Simulation summary

formula  space group  system  functional  remark  result
Cr2Nb4Si5  Ibam  neutral niobium vacancy, Nb-rich chemical potentials, position 8j, (x, y, z) = (0.24, 0.44, 0)  r2SCAN  -  unrelaxed formation energy 2.86 eV; change of net moment 0.0 μB
corundum aluminum(III) oxide  -  migration of the calcium interstitial, charge state +2  RPA+ on r2SCAN's orbitals  this method missed its lab check  migration barrier (in all three dimensions) 3.31 eV
IrCuF6  P-1  (010)-oriented surface, F-terminated, with 2 F beneath  r2SCAN  -  surface energy 0.24 J/m2
Pt2ErSi2  P4/nmm  (001)-oriented surface, Pt-terminated, with 2 Si beneath and, on the other side, Er-terminated, with Si beneath  r2SCAN  -  mean surface energy 1.92 J/m²; mean tensile surface stress averaged over directions 1.2 N/m
Sc5S6  C2/m  (001) surface, ending in half a plane of Sc over 3 S  r2SCAN  -  outer atoms move out from slab middle (Sc) -0.48 Å
cubic barium difluoride  Fm-3m  interstitial lithium, Δμ at the growth limit of lowest defect ΔHf  r2SCAN with HSE06 band edges  further charges may be stable  formation energy with Fermi level in mid gap -1.27 eV
CaFe2O4-type strontium yttrate  -  yttrium vacancy, Wyckoff position 4c at (0.08, 0.25, 0.39), growth conditions giving the defect its lowest formation energy  r2SCAN with HSE06 band edges  further charges may be stable  formation energy with Fermi level in mid gap 0.74 eV
AsP3  Pm  -  r2SCAN+rVV10  -  volume 17.9 Å³/atom
Pd2Ni3  R-3m  (0001)-oriented surface, Pd-terminated, with Ni beneath  r2SCAN  -  work function 4.78 eV
argyrodite (Ag8GeS6)  -  sulfur vacancy, 4a site (0.12, 0.27, -0.01), most favorable growth conditions for the defect  r2SCAN with HSE06 band edges  further charges may be stable  formation energy with Fermi level at valence band top (charge +2) -0.05 eV; formation energy with Fermi level at valence band top (charge 0) 0.53 eV
Lu2CaO4  Pnma  zirconium replacing lutetium, Wyck. 4c, x/a = 0.08, y/b = 0.25, z/c = 0.89  r2SCAN with HSE06 band edges  further charges may be stable  transition level above valence band (+1/0) 4.72 eV; transition level below conduction band (+1/0) 0.62 eV
CuP10  P-1  interstitial hydrogen  r2SCAN+rVV10 with HSE06 band edges  -  zero phonon line (hole capture at charge -1) 0.96 eV; relaxation energy (hole capture at charge -1) 0.26 eV; mean phonon energy (hole capture at charge -1) 53 meV; lower bound on the Huang Rhys factor (hole capture at charge -1) 4.9; classical barrier to nonradiative capture (hole capture at charge -1) 0.46 eV; emission peak if radiative (hole capture at charge -1) 0.70 eV